WV2Si6 (space group C222, orthorhombic) was studied in r²SCAN, where its Debye temperature from elastic wave velocities equals 714.3 K.
BeCd4SSe4 (space group R3m) was studied in HSE, where its Debye temperature from elastic wave velocities equals 207.6 K.
Ca4BiS2Br (space group I4/mmm) was studied in BEEF-vdW, where its Debye temperature from elastic wave velocities equals 285.1 K.
Ga2Al3P4As (space group Imm2, orthorhombic) was studied in SevenNet-0 (machine-learned potential), where its Debye temperature from elastic wave velocities equals 372.2 K.
Within GGA-PBEsol, KRhTe2 (space group P-3m1, trigonal) is found to have a Debye temperature from elastic wave velocities of 225.7 K.
Within GGA-PBEsol, Cd3Zn5S6Se2 (space group P3m1) is found to have a Debye temperature from elastic wave velocities of 266.6 K.
La4N2Te3 (space group C2/c, monoclinic) was studied in GGA-PBEsol, where its Debye temperature from elastic wave velocities equals 226.8 K.
CuAl2Ga3O8 (space group R3m, rhombohedral) was studied in HSE, where its Debye temperature from elastic wave velocities equals 608.0 K.
Ti2NbIn (space group Fm-3m, cubic) was studied in GGA-PBEsol, where its Debye temperature from elastic wave velocities equals 339.8 K.
AlPt2In (space group Cmcm, orthorhombic) was studied in GGA-PBEsol, where its Debye temperature from elastic wave velocities equals 260.2 K.
Within GGA-PBEsol, SiGeO4 (space group C2221) is found to have a Debye temperature from elastic wave velocities of 406.7 K.
Within BLYP, K2HfH6 (space group P-62m, hexagonal) is found to have a Debye temperature from elastic wave velocities of 341.8 K.